Compound & Space group & Case & Functional & Remark & Result \\
\hline
diamond cubic Si & Fd$\bar{3}$m, cubic & ($\mathrm{Au_{Si}}$–$\mathrm{Sn_{Si}}$) defect complex, charge +1, spin 1, about C3v symmetry, nucleus: Si with 4 Si at 2.35 to 2.36 Å, 5.94 Å from the atom with the most spin, mean of 6 alike & DD-PBE0 on HSE06 geometries & the ground state is unsure & net spin on the atom (in its Voronoi cell) 0.031 electrons \\
In-Zn-O in the amorphous phase (In:Zn at. ratio 5:1) & - & O atom (bonded to 3 In at 2.07 to 2.12 Å), no defects, quench #4 & HSE06 on r2SCAN geometries & such values missed their lab check; a learned potential made the glass & quadrupole coupling C_Q of ¹⁷O 6.16 MHz \\
Co substituting for Si at the coincidence interface of C54 TiSi$_2$(001) with Si-terminated 3C-SiC(111) & - & one solute atom per 0.59 nm², matched at 3:7 surface cells, rotated by 10.7°, SiC strained by 1.6% and 1%, with a the shortest axis and c the longest & GGA-PBEsol & not checked against measurements; an idealized interface, with no sites tried inside the SiC & segregation energy from a substitutional site in bulk TiSi2 (negative if bound) (most stable site) -2.74 eV \\
monolayer boron phosphide on a polar monolayer of α-In2Se3-type Ga2S3 & - & 2×2 on √3×√3 cells, rotated by 30°, the polar layer strained to fit, the polar layer's dipole away from boron phosphide, which lies on its sixfold side & rev-vdW-DF2 & not checked against measurements; rough, as the gap is nearly or fully closed & valence band maximum relative to the vacuum above -5.355 eV; conduction band minimum relative to the vacuum above -5.335 eV \\
(La, Sc) co-substituted perovskite BaTiO$_3$ (1 La on Ba sites and 1 Sc on Ti sites per 8 formula units) & - & single stress-free SQS, space group R3m, pseudocubic axes a ≤ b ≤ c, single-domain response at 0 K and constant strain & GGA-PBEsol & the same calculation in r2SCAN+rVV10 missed its lab check; the cell is polar, so this may be a frozen ferroelectric's response & lowest principal static permittivity 38.0; middle principal static permittivity 69.5; highest principal static permittivity 69.5 \\
anatase (TiO$_2$) & - & $\mathrm{Cr_{Ti}}$ defect, total magnetic moment 2 μB for q = 0 and 3 μB for q = -1 & HSE06 + one-dimensional multiphonon theory & the carrier changes its orbital on the way; other routes probably dominate; such values missed their lab check badly, and real capture can be far faster & direct multiphonon capture cross-section at 300 K (electron capture at charge 0) 2.1e-20 cm²; direct multiphonon capture cross-section at 150 K (electron capture at charge 0) 2e-20 cm²; direct multiphonon capture cross-section at 450 K (electron capture at charge 0) 2.6e-20 cm²; direct multiphonon capture coefficient at 300 K (electron capture at charge 0) 2.6e-13 cm³/s; activation energy of the capture cross-section near 300 K (electron capture at charge 0) 0.01 eV \\
Ga-Zn-O in the amorphous phase (Ga:Zn at. ratio 5:1) & - & Ga atom (bonded to 6 O; 3.50 Å from the defect) at an O vacancy holding one H (charge +1; as H on metal; the missing O was bonded to 3 Ga; nearest metals Ga at 1.7 Å, Ga at 2.3 Å, Ga at 2.5 Å, Ga at 2.9 Å and Ga at 3.3 Å) & r²SCAN & such values missed their lab check; a learned potential made the glass & quadrupole coupling C_Q of ⁷¹Ga 19.3 MHz; field-gradient asymmetry η 0.89 \\
amorphous mixed oxide of indium, gallium and zinc in the atomic proportions 5:1:6 & - & Zn atom (bonded to 4 O; 2.20 Å from the defect) at an O vacancy (charge +2; the missing O was bonded to 2 In and 2 Zn; nearest metals Zn at 2.2 Å, In at 2.2 Å, Zn at 2.6 Å, In at 2.6 Å and Ga at 3.3 Å) & HSE06 on r2SCAN geometries & such values missed their lab check; a learned potential made the glass & quadrupole coupling C_Q of ⁶⁷Zn -26.8 MHz \\
gaseous La(NEtMe)2(OH) & - & name: bis(ethylmethylamido)(hydroxo)lanthanum & ωB97M-V//ωB97X-D3(BJ) & not checked against measurements & vertical ionization energy 7.11 eV; adiabatic ionization energy 6.40 eV; vertical electron affinity 0.12 eV; adiabatic electron affinity 0.26 eV; anion vertical detachment energy 0.44 eV \\
bixbyite Y$_2$O$_3$ & - & ($\mathrm{Si_{Y}}$–$\mathrm{Zr_{Y}}$) defect complex, charge +1, spin 1/2, on the Y site with 6 O at a mean 2.28 Å and the Y site with 6 O at a mean 2.28 Å, about C1 symmetry, nucleus: O with 3 Y at 2.25 to 2.28 Å and 1 Zr at 2.27 Å, 2.27 Å from the atom with the most spin & HSE & this charge is never the stable one & isotropic ¹⁷O hyperfine coupling a -12.5 MHz; axial ¹⁷O hyperfine coupling b (A∥ = a + 2b) -4.43 MHz; quadrupole coupling eQVzz/h of ¹⁷O -1.26 MHz; field-gradient asymmetry η 0.64; net spin on the atom (in its Voronoi cell) 0.069 electrons; net s spin on the atom (in its PAW sphere) 0.001 electrons \\
ordered Hf$_{0.5}$Zr$_{0.5}$O$_2$ & Pc, monoclinic & ($\mathrm{N_{O}}$–$\mathrm{Ta_{Hf}}$) defect complex, polar orthorhombic phase, Hf and Zr in alternate (001) planes, charge +2, on the O site with 2 Hf at 2.04 to 2.13 Å and 1 Zr at 2.17 Å, atom: Ta with 6 O at 1.97 to 2.10 Å and 1 N at 2.13 Å, part of the defect & PBEsol ΔSCF on r2SCAN geometries & such values missed their lab check, which had only other elements; the frozen core may make Ta's shifts 10 to 20% too large & core-level Ta 4f binding-energy shift (relative to Ta on Hf's site at charge +1) -0.03 eV \\
O vacancy with added N near the interface of monoclinic HfO$_2$(001) on amorphous SiO$_2$ & - & distance to interface 2 = 0.8 Å, in m-HfO$_2$ & HSE & one site in one model; the passivant doesn't stay bonded at the defect; this method missed its lab check & transition level above valence band of monoclinic HfO2 (+4/+3) 0.87 eV \\
amorphous HfO2 with 6.7 OH per nm² & - & surface Hf atom (bonded to 6 O, and to Cl of the adsorbate; 3.1 Å below the adsorbate-free surface's top heavy atom) beside intact adsorbed SnCl4, coverage 0.84 per nm² & r2SCAN on r2SCAN+rVV10 geometries & one small patch, and a learned potential made the glass & Bader charge of Hf (ground state) 2.66 e; Bader charge of Hf (with the core hole, counting its charge) 2.79 e \\
bare NiSi(010), in the setting Pnma, whose b is the shortest axis & - & surface Si atom (bonded to 4 Ni and Si, and to C of the adsorbate; 0.2 Å above the adsorbate-free surface's top heavy atom; one of 2 alike) beside intact adsorbed dicobalt hexacarbonyl tert-butylacetylene, coverage 0.44 per nm² & r2SCAN ΔSCF on r2SCAN+rVV10 geometries & its lab check passed, but had no case like this; the thin slab distorts; the surface is metastable, as it has a lower form; partly dissociated, with a bond stretched by over 18%; a bond of the surface opens & core-level Si 2p3/2 binding energy (from the Fermi level, calibrated to one measured line) 99.37 eV; core-level Si 2p3/2 binding-energy shift (relative to the substrate's own line) -0.20 eV; initial-state part of the Si 2p3/2 shift (relative to the substrate's own line) -0.37 eV; final-state (screening) part of the Si 2p3/2 shift (relative to the substrate's own line) 0.17 eV \\
cleavage of the Ta–O bond by aqueous HF$_2$⁻ in the TaO(OH)$_2$-OTaO(OH)$_2$ cluster model of Ta$_2$O$_5$ & - & 3 additional explicit H₂O, etchant at 1 mol L⁻¹, path starting with binding of the new group at the metal center & r2SCAN-D4/SMD//B3LYP-D4 & this method missed its lab check; the metal has fewer neighbors than in many solids, so may react far more easily than its film; the metal may hold too few waters; ωB97M-V's barriers on metals are below measured ones; forms with a further bridge, which can be much lower, were left out & Gibbs energy barrier at 25 °C (largest rise from the reactants or any minimum reached first) 60.8 kJ/mol; log10 of the Eyring rate per bond in s⁻¹ (25 °C, 1 mol/L of etchant) 2.1 \\
HCOOH* to HCO* + OH* conversion on an acac-precovered Ru(10$\bar{1}$5) surface (1.8 acac per nm²) & - & 1.69 nm² cell, acac: acetylacetonate & RPBE//rev-vdW-DF2 & - & activation barrier from the adsorbed reactant 0.45 eV; reverse activation barrier from the separately adsorbed products 1.45 eV \\
Al–Gd co-doped polar o-phase HfO$_2$ (Pca2_1) with Al on 6.25% and Gd on 6.25% of cation sites, compensated by vacancies on 3.12% of O sites & - & zero external stress, random alloy modelled by one Hf$_{28}$Al$_2$Gd$_2$O$_{62}$ SQS & r2SCAN+rVV10 & the polar phase is strongly distorted & volume per cation site 33.22 Å³; mean polar displacement of the anions from their fluorite sites 0.148 Å \\
H loss from SiH$_4$* to give SiH$_3$* and H* on the Si-terminated (111) facet of CoSi$_2$ already carrying 9.9 Cl adatoms per nm² & - & simulation cell of 1.12 nm² in the surface plane & RPBE//rev-vdW-DF2 & the surface itself rearranges; the layer has a lower arrangement that the search missed; the layer rearranges into a higher form than its reference, and a lower one may exist; may include a further rebuilding of the surface & activation barrier from the adsorbed reactant 2.04 eV \\
amorphous mixed oxide of indium, gallium and zinc in the atomic proportions 2:1:1 & - & Ga atom (with a share of the trapped electrons; neighbours O at 1.88, 1.92 and 1.99 Å; nearest metal Zn at 2.55 Å; 1.58 Å from the defect) at an O vacancy with one H 3.1 Å away (charge -1; as H on metal; the missing O was bonded to 1 Ga and 2 Zn; the metals nearest to the vacant site are Zn at 1.6 Å, Ga at 1.6 Å, Zn at 2.2 Å, Zn at 2.6 Å and In at 3.3 Å) & r²SCAN & such values missed their lab check; a learned potential made the glass; the structure isn't a minimum in HSE06; it may ionize in a larger cell; metals trap two of the electrons, and in HSE06 such forms are almost never as stable as charge +1 & quadrupole coupling C_Q of ⁷¹Ga -19.1 MHz; field-gradient asymmetry η 0.83 \\
clean iridium (111) surface & - & ordered monolayer of the alcohol C8H18O (R-OH → RO* + ½ H2, R = octyl), 5.24 molecules per square nanometre, with 1 in the computational cell & r2SCAN+rVV10 on rev-vdW-DF2 geometries & this kind of calculation missed its lab check; such changes were mostly too negative & change in work function on coating -1.30 eV \\
hydroxylated m-ZrO$_2$(001), OH_br density = 7.5 nm⁻² (br = bridging) & - & reaction O-Hf(C5H5)(NMe2)2* + H2O → O-Hf(C5H5)(NMe2)(OH)* + HNMe2 (co-reactant's ligand exchange; following O-H* + HfCp(NMe2)3 → O-Hf(C5H5)(NMe2)2* + HNMe2; the grafted Hf is bonded to two O and one OH of the surface), 1.07 nm² slab cell & rev-vdW-DF2//r2SCAN+rVV10 & r2SCAN+rVV10 missed its lab check on barriers; a higher saddle may lie on the way; the barrier may be largely the molecule's release from another site; the saddle may be that of another motion & activation barrier (largest rise from a minimum to a saddle) 0.98 eV; transition-state energy (relative to the separated reactants) 0.15 eV; reverse barrier (largest rise from a minimum to a saddle) 0.71 eV \\
B1 MgO & - & ($\mathrm{Al_{Mg}}$–$\mathrm{B_{Mg}}$) defect complex, charge +2, Cs symmetry, local vibrational mode: the 2nd highest of 4 & r²SCAN & its lab check passed, but had no case like this & harmonic wavenumber 1152 cm-1; harmonic wavenumber (78-site cell, one k-point) 1146 cm-1; harmonic wavenumber (¹⁰B in place of ¹¹B at the defect's B) 1193 cm-1; harmonic wavenumber (¹⁸O in place of ¹⁶O at an O 1.41 Å from the defect's B) 1143 cm-1 \\
amorphous In2O3 & - & H atom (of a hydroxyl; nearest O at 0.995 and 1.67 Å; its O has In at 2.17 Å (which has 5 O), In at 2.33 Å (6 O), In at 2.43 Å (5 O)) at interstitial H (charge -1; as a hydroxyl; nearest metals In at 2.5 Å, In at 2.6 Å, In at 2.8 Å, In at 2.8 Å and In at 3.0 Å) & HSE06 on r2SCAN geometries & such values missed their lab check, which had only other elements; a learned potential made the glass; it may ionize in a larger cell; metals trap two of the electrons, and in HSE06 such forms are almost never as stable as charge +1; includes a lasting rearrangement of the glass & quadrupole coupling C_Q of ²H 0.206 MHz; field-gradient asymmetry η 0.03 \\
clean InAs(110) surface & - & reaction GaCl3(g) → GaCl2* + Cl* (dissociative adsorption; GaCl2 goes to the As atom and Cl to the In atom) at two bonded surface atoms (bare In and bare As), 1.57 nm² slab cell & RPBE//r2SCAN+rVV10 & r2SCAN+rVV10 missed its lab check on barriers & activation barrier (from the adsorbed state) 0.63 eV; transition-state energy (relative to the separated reactants) -0.46 eV; reverse barrier 0.09 eV \\